Task: estimate the Stillinger-Weber (force field) result for Cd5HgSTe5 (space group #156).
Answer: c44 18.85 GPa, Hill-averaged Poisson ratio 0.300, longitudinal acoustic velocity (polycrystalline average) 3.450 km s⁻¹, speed of sound (shear waves, polycrystal) 1.843 km s⁻¹ and elastic-constant Debye temperature TD 192.5 K

Task: estimate the PET-OMAD-S (machine-learned potential) result for CaS3Sn2 (space group #139).
Answer: c44 10.31 GPa, Hill-averaged Poisson ratio 0.312, longitudinal acoustic velocity (polycrystalline average) 4.560 km s⁻¹, speed of sound (shear waves, polycrystal) 2.386 km s⁻¹ and elastic-constant Debye temperature TD 277.9 K